At the revTPSS level, orthorhombic Ta2NbCN2 [Imm2] shows a density of electronic states g(E) within roughly 0.4 eV on either side of the Fermi level of 0.242 states/eV per atom.
According to PBEsol, trigonal Ni6AuCu2Sn3 [P-3m1] (+2% biaxial strain in the (0001) plane) has a density of electronic states g(E) within roughly 0.4 eV on either side of the Fermi level of 0.557 states/eV per atom, an energy relative to the unstrained structure of 10.51 meV per atom and an average of the two in-plane principal stresses (tension taken as positive) of 6.152 GPa.
At the PBE level, orthorhombic Ga3Ni3P4Cl4 [Imm2] (on the lattice of Fe3Ni3P4Cl4) (remark: doubtful) shows a density of electronic states g(E) within roughly 0.4 eV on either side of the Fermi level of 0.285 states/eV per atom.
According to PBEsol, C14 Laves phase NbFe2 [P63/mmc] (-4.5% biaxial strain in the (0001) plane) (remark: doubtful) has a density of electronic states g(E) within roughly 0.4 eV on either side of the Fermi level of 1.221 states/eV per atom, a spin polarization near the Fermi level of 9.37 %, a maximum local spin moment of 0.737 Bohr magnetons, an energy relative to the unstrained structure of 90.63 meV per atom and an average of the two in-plane principal stresses (tension taken as positive) of -26.78 GPa.
At the PBEsol level, monoclinic In2AlN2As [Pm] (-1.6% biaxial strain in the (010) plane) shows a density of electronic states g(E) within roughly 0.4 eV on either side of the Fermi level of 0.089 states/eV per atom, an energy relative to the unstrained structure of 5.331 meV per atom and an average of the two in-plane principal stresses (tension taken as positive) of -3.121 GPa.
At the PBE+SOC level, trigonal Pb3Ge13 [P3m1] (+2.25% shear strain between [1-100] and [0001]) shows a density of electronic states g(E) within roughly 0.4 eV on either side of the Fermi level of 0.183 states/eV per atom.
At the r²SCAN level, Ni9Pt2Co [P4/mmm] shows a density of electronic states g(E) within roughly 0.4 eV on either side of the Fermi level of 1.121 states/eV per atom, a spin polarization near the Fermi level of -71.95 % and a maximum local spin moment of 2.071 Bohr magnetons.
According to r²SCAN, monoclinic Ti4S7Te [Pm] has a density of electronic states g(E) within roughly 0.4 eV on either side of the Fermi level of 0.337 states/eV per atom.
According to rSCAN, monoclinic Pb3PSb [P2] (P2 order) has a density of electronic states g(E) within roughly 0.4 eV on either side of the Fermi level of 0.339 states/eV per atom.
According to LDA, monoclinic Sc2BN3 [C2/m] has a density of electronic states g(E) within roughly 0.4 eV on either side of the Fermi level of 0.081 states/eV per atom.
At the SCAN level, monoclinic IrNi3Si4 [Cc] shows a density of electronic states g(E) within roughly 0.4 eV on either side of the Fermi level of 0.259 states/eV per atom.
According to PBE, trigonal Ti3ZrNb2N6 [P3m1] has a density of electronic states g(E) within roughly 0.4 eV on either side of the Fermi level of 0.440 states/eV per atom.
According to PBE, trigonal Pd2Te2SeS [P3m1] (P3m1 order with 25% unlike pairs) has a density of electronic states g(E) within roughly 0.4 eV on either side of the Fermi level of 0.462 states/eV per atom.
According to LDA, orthorhombic MnNi [Amm2] has a density of electronic states g(E) within roughly 0.4 eV on either side of the Fermi level of 1.434 states/eV per atom and a maximum local spin moment of 0.006 Bohr magnetons.
At the PBE level, rhombohedral Li2AgGe [R-3m] (at 1.5 GPa) shows a density of electronic states g(E) within roughly 0.4 eV on either side of the Fermi level of 0.185 states/eV per atom.
According to GFN1-xTB (tight binding), hexagonal NbSSe [P-6m2] (+3% uniaxial strain along [0001], other dimensions held) has a density of electronic states g(E) within roughly 0.4 eV on either side of the Fermi level of 1.046 states/eV per atom, an energy relative to the unstrained structure of 8.372 meV per atom and a uniaxial stress (+ tensile, − compressive) of 4.873 GPa.
At the r²SCAN level, rhombohedral Sn3Ge2Pb9 [R3m] shows a density of electronic states g(E) within roughly 0.4 eV on either side of the Fermi level of 0.263 states/eV per atom.
At the r²SCAN level, orthorhombic RuCoNi2Si8 [Cmmm] shows a density of electronic states g(E) within roughly 0.4 eV on either side of the Fermi level of 0.238 states/eV per atom.
According to PBE, orthorhombic Nb3HfO8 [C222] (on the lattice of Nb3TiO8) has a density of electronic states g(E) within roughly 0.4 eV on either side of the Fermi level of 0.328 states/eV per atom.
At the r²SCAN level, orthorhombic Co4GeSi [Pmc2_1] (no spin) shows a density of electronic states g(E) within roughly 0.4 eV on either side of the Fermi level of 0.931 states/eV per atom.
At the r²SCAN level, monoclinic Sn7Se6Te [C2/m] (on the lattice of Ge7Se6Te) shows a density of electronic states g(E) within roughly 0.4 eV on either side of the Fermi level of 0.141 states/eV per atom.
According to PBEsol, tetragonal Ca2Ni6P5 [I4/mmm] (+3% uniaxial strain along [001]) has a density of electronic states g(E) within roughly 0.4 eV on either side of the Fermi level of 0.576 states/eV per atom, an energy relative to the unstrained structure of 6.682 meV per atom and a uniaxial stress (+ tensile, − compressive) of 5.257 GPa.
According to r²SCAN, trigonal Au2CuSn3 [P-3m1] (+1.5% uniaxial strain along [0001]) has a density of electronic states g(E) within roughly 0.4 eV on either side of the Fermi level of 0.335 states/eV per atom, an energy relative to the unstrained structure of 1.940 meV per atom and a uniaxial stress (+ tensile, − compressive) of 1.862 GPa.
At the PBE+D3(BJ) level, monoclinic Zr4S5Se3 [Pm] (on the lattice of Pt4S5Se3) shows a density of electronic states g(E) within roughly 0.4 eV on either side of the Fermi level of 0.271 states/eV per atom.